Simulation summary

We ran HSE06 ΔSCF on a Hf atom (bonded to 6 O at 1.98 to 2.65 Å and 1 Al at 2.90 Å; 1.8 Å from the defect's centre; 0.3 Å into the amorphous HfO2 from the interface) at an O vacancy (charge 0; 0.5 Å into the amorphous Al2O3 from the interface) in a stack of a-HfO2 on a-Al2O3 (remark: atoms' shifts narrowly missed their lab check; one small model of the interface; the frozen core made Hf's shifts 21% too large in test molecules) and found that its core-level Hf 4f binding-energy shift (relative to the mean line inside the amorphous HfO2 without the defect) is 0.00 eV. When an O atom (bonded to 1 In and 3 Ga; 3.71 Å from the defect) at interstitial H (charge +1; as a hydroxyl; nearest metals Ga at 2.3 Å, In at 2.4 Å, Ga at 2.5 Å, Ga at 2.8 Å and In at 3.0 Å) in amorphous indium gallium zinc oxide with an atomic ratio of In:Ga:Zn = 2:1:1 is calculated with r²SCAN (remark: not checked against measurements; a learned potential made the glass; without the cell's charged background, about 0.2 eV higher per unit of positive charge; with the core hole its sign may differ), the initial-state O 1s binding-energy shift (relative to its element's mean in the defect-free film) is 0.16 eV and the initial-state O 1s binding-energy shift (relative to the same atom without the defect) is 0.12 eV. When gaseous MoCpH⁺ (quartet, cation of: (cyclopentadienyl)hydridomolybdenum) is calculated with PBE0-D3(BJ)//ωB97X-D3(BJ), the electronic energy of the doublet relative to the quartet is 0.24 eV. We ran ωB97M-V//ωB97X-D3(BJ) on the gas-phase EI fragmentation As2H4 + e⁻ → [AsH2]⁺ + AsH2 + 2e⁻ (parent molecule: diarsane) and found that its thermochemical threshold energy at 0 K is 11.28 eV. We ran PBE0-D3(BJ)//ωB97X-D3(BJ) on the gas-phase dissociative electron attachment e⁻ + SiEt3Cl → SiEt3 + Cl⁻ (remark: not checked against measurements) and found that its thermochemical threshold energy at 0 K is 1.46 eV. When the vacancy-mediated jump of one Cr solute atom into an adjacent vacant Mo site in cubic Mo (Im-3m, #229) (jump vector (0.5, 0.5, 0.5) in fractional coordinates, jump length 2.73 Å) is calculated with r²SCAN (remark: not checked against measurements), the energy barrier is 1.14 eV. When the AlH(CH3)Br* → AlHBr* + CH3* step on the Al-terminated (110) facet of γ-TiAl is calculated with RPBE//rev-vdW-DF2, the activation barrier from the adsorbed reactant is 0.42 eV and the energy of the transition state relative to the gas-phase reactant is -0.79 eV. We ran scalar-relativistic r²SCAN on the As–Hg pair (neutral atoms, isolated) (lowest state identified, negative values mean the mercury end is negative) and found that its dipole moment (1.4 Å apart) is 0.99 D, its dipole moment (1.5 Å apart) is 1.30 D, its dipole moment (1.6 Å apart) is 1.57 D, its dipole moment (1.8 Å apart) is 2.02 D, its dipole moment (2 Å apart) is 2.38 D and its dipole moment (2.2 Å apart) is -0.19 D. When gaseous MoPhF5 (name: pentafluoro(phenyl)molybdenum) is calculated with binary-encounter-Bethe (BEB) theory on Hartree-Fock orbitals with an ωB97M-V threshold (remark: not checked against measurements; Hartree-Fock's electronic state may differ from DFT's), the electron-impact ionization rate coefficient (Maxwellian electrons, kT = 2 eV) is 2.6e-16 m³/s, the electron-impact ionization rate coefficient (Maxwellian electrons, kT = 3 eV) is 2.2e-15 m³/s, the electron-impact ionization rate coefficient (Maxwellian electrons, kT = 5 eV) is 1.6e-14 m³/s and the electron-impact ionization rate coefficient (Maxwellian electrons, kT = 10 eV) is 9.6e-14 m³/s. When oxygen vacancy in amorphous Ga–Zn–O (Ga:Zn = 1:2) is calculated with HSE06 (remark: a learned potential made the glass; not checked against measurements), the standard deviation over samples of the long-range migration barrier from the deepest site (charge +2) is 0.25 eV. When the Cl–I pair (neutral atoms, isolated) (energies in the center-of-mass system, collision at zero impact parameter, lowest state found) is calculated with scalar-relativistic LDA (remark: not checked against measurements), the distance of closest approach (at 1 eV) is 1.815 Å, the distance of closest approach (at 3 eV) is 1.746 Å, the distance of closest approach (at 10 eV) is 1.600 Å, the distance of closest approach (at 30 eV) is 1.399 Å, the distance of closest approach (at 100 eV) is 1.121 Å and the distance of closest approach (at 300 eV) is 0.843 Å. We ran ωB97M-V/SMD//B3LYP-D4 on the second transition state in the aqueous cleavage of the Si-Si bond of SiH2-SiH2 in the ring SiH2(SiH2)5 (a cluster model of amorphous silicon) by OH⁻ (3 further explicit waters, etchant at 1 mol/L, associative path; at this point: Si-Si breaks) and found that its Si-Si Wiberg bond order (bond to the leaving group) is 0.73, its intrinsic atomic orbital charge on the central Si is 0.56 e and its intrinsic atomic orbital charge on the leaving Si is 0.02 e.